First-principles data

[PBE0-D3(BJ) on r²SCAN+rVV10 geometries] amorphous GeSe, reaction Ge-Ge + NH3 → Ge-NH2 + H-Ge of one molecule with one Ge-Ge bond, at one 2.5 Å bond picked for a low transition state and for a low product, with the attacked Ge bonded to 3 Se and 1 Ge, and the leaving Ge to 4 Ge at angles of 82°, 107° and 112° to the bond (remark: a learned potential made the glass): calculated supercell bandgap at the Γ point prior to insertion of the molecule = 1.97 eV, calculated E_g(Γ) of the cell in the reactant complex = 2.01 eV, calculated E_g(Γ) at the transition state = 2.12 eV, calculated band gap E_g of the simulation cell (Γ point, product) = 2.11 eV
[PBEsol] uncharged 180° domain wall in an SnS-type monolayer of Sn2STe (Sn and S above, Sn and Te below), started on a row with an upper metal, two walls per 6 cells (remark: not checked against measurements; the wall may be at a saddle, and functionals differ widely): DW energy E_DW (negative if the striped state is preferred) = 29.74 meV/Å, polar displacement ratio u_max/u_0 (peak between walls over uniform layer) = 1.04
[RPBE//r²SCAN+rVV10] initially bare tetragonal SrTiO3(001), TiO2-ended, after adsorbing 5.0 HBr per nm², reaction HBr(g) → HBr(surface, split or whole), 1.21 nm² cell (remark: not checked against measurements; a rebuilt layer, which a real surface needn't reach): mean reaction energy between zero coverage and this coverage = -1.01 eV, interval-averaged reaction energy (coverage from 2.5/nm² to the current coverage) = -0.80 eV
[r²SCAN+rVV10] amorphous SiO2 with a surface OH density of 4.1 nm⁻², band of the Si-O stretch of O bonded to Hf and Si (mixed with the Si-O stretch of OH bonded to Si; antisymmetric Hf-O stretch of O bonded to Hf and Si; the lower in wavenumber of 2 such; one mode per cell) at the reacting site after the step O-H* + O-HfCl3* → (O)2HfCl2* + HCl (earlier: HfCl4 binds at O-H and loses Cl as HCl), 1.5 nm² surface cell (remark: not checked against measurements; one small patch, and a learned potential made the glass; the product may have lower forms): infrared intensity per cell for polarization perpendicular to the surface = 2.0 km/mol
[r²SCAN with HSE06 band edges] o-HfO2 in Pca21, Re incorporated on the Hf sublattice, at the chemical-potential limit giving the lowest formation energy, Δμ(Re) = 0 eV, Δμ(Hf) = -6.41 eV (elemental references) (remark: an unsure finite-size correction; not checked against measurements): formation energy in the -5 charge state with the Fermi level at the valence band maximum = 25.51 eV
[rev-vdW-DF2//r²SCAN+rVV10] amorphous HfOF2, reaction Hf(PMe3)* + PMe3(g) → Hf(PMe3)2* at a top Hf atom (originally bonded to 6 F), 1.39 nm² cell (remark: not checked against measurements; a state may be metastable; one site of one small amorphous model): reaction energy ΔE for taking up the ligand = -0.86 eV
[HSE06] monoclinic ZrO2, Ge incorporated on the Zr sublattice neighboring Ti incorporated on the Zr sublattice, charge +1, spin 1/2, about C1 symmetry, nucleus: Zr with 7 O at 2.02 to 2.32 Å, 2.23 Å from the atom with the most spin (remark: a lower, rearranged state exists; the isotropic part lacks core polarization): b(⁹¹Zr) (axial hf coupling, A∥ = a + 2b) = -0.75 MHz
[PBEsol on HSE06 geometries] zincite (ZnO), Te incorporated on the O sublattice, charge +1, spin 1/2, about C1 symmetry, nucleus: O with 4 Zn at 1.95 to 2.01 Å, 3.18 Å from the atom with the most spin: isotropic hyperfine parameter a for ¹⁷O = -19.1 MHz, axial component of the ¹⁷O hyperfine tensor, (A∥ − A_iso)/2 = -14.0 MHz, e²qQ/h for ¹⁷O = -1.24 MHz, net unpaired spin inside the atomic Voronoi polyhedron = 0.091 electrons
[PW6B95-D3(BJ)//ωB97X-D3(BJ)] the product complex of the gas-phase protolysis Ta(CH3O)5 + HCl → Ta(CH3O)4Cl + CH3OH, singlet (remark: not checked against measurements): enthalpy relative to the separated reactants at 298 K = -97.9 kJ mol⁻¹
[PBE0-D3(BJ)//ωB97X-D3(BJ)] WCl4(NiPr2)⁺ + Cl + 2e⁻ channel in electron ionization of gaseous WCl5(NiPr2) (remark: not checked against measurements): 0 K thermochemical limit for the reaction = 9.32 eV
[r²SCAN] cubic CoSi2 in Fm-3m, cleavage fracture on a (111) plane decorated with Re_Co substitutional defects, C1 fluorite type, Re density 2.05 nm⁻² (1/4 planar primitive cells), cell kept neutral, split between atomic planes 1.53 Å apart, Si as the outermost layer on each side (remark: not checked against measurements): change in relaxed work of separation per Re atom (bulk-to-surface segregation energy, negative if embrittling) = -0.69 eV, relative shift of the relaxed separation work from the pure-crystal value = -6.7 %, relaxed W_sep (total for the two surfaces) = 3.13 J/m^2
[PBE0-D4//rev-vdW-DF2] solid Os(C11H17)(C7H5F6) (C11H17 has SMILES CCc1c(C)c(C)[c-](C)c1C, C7H5F6 has SMILES C=C(C=C([CH2-])C(F)(F)F)C(F)(F)F), molecular crystal, space group P21, 2 formula units per primitive cell, hypothetical packing copied from the Ru analogue (remark: the same calculation in rev-vdW-DF2 missed its lab check on differences between like compounds): magnitude of the static lattice energy (vibrations neglected) = 88.5 kJ mol⁻¹, estimated sublimation enthalpy ΔH_sub at 298 K (static ΔE_sub − 2RT) = 83.5 kJ mol⁻¹, D4 contribution to ΔE_sub (static) = 110.0 kJ mol⁻¹
[ωB97X-D3(BJ)] gaseous V(NtBu)Cl3⁺, doublet, cation of: (tert-butylimido)trichlorovanadium (remark: the ion is at best metastable): zero-point energy correction = 3.545 eV
[binary-encounter-Bethe (BEB) theory on G0W0 levels//ωB97X-D3(BJ)] gaseous MoBr(CO), name: bromo(carbonyl)molybdenum (remark: not checked against measurements): maximum total electron-impact ionization cross section = 13.5 Å², electron kinetic energy at the ionisation cross-section peak (E_peak) = 66 eV
[HSE06 ΔSCF on r²SCAN+rVV10 geometries] hydroxylated anatase TiO2(001) slab with 4.7 terminally bound OH per nm² of surface, C atom (in C9H24N3Ti; bonded to 2 H, N and C; one of 3 alike) of the adsorbed product of the step O-H* + Ti(NEtMe)4 → O-Ti(NEtMe)3* + HNEtMe, coverage 0.78 × 10¹⁴ cm⁻² (remark: not checked against measurements; the real surface's full reconstruction is left out; the product may have lower forms): core-level C 1s binding-energy shift (relative to C bonded to 2 H, N and C in gaseous Ti(NEtMe)4) = -0.14 eV
[HSE06 on r²SCAN geometries] amorphous phase of In-Ga-Zn-O with 3:1:1 cation stoichiometry, In atom (bonded to 5 O; 4.00 Å from the defect) at interstitial H (charge +1; as a hydroxyl; nearest metals In at 2.4 Å, Zn at 2.6 Å, In at 2.6 Å, In at 2.9 Å and Ga at 3.0 Å) (remark: such values missed their lab check, which had only other elements; a learned potential made the glass): ¹¹⁵In C_Q = 122 MHz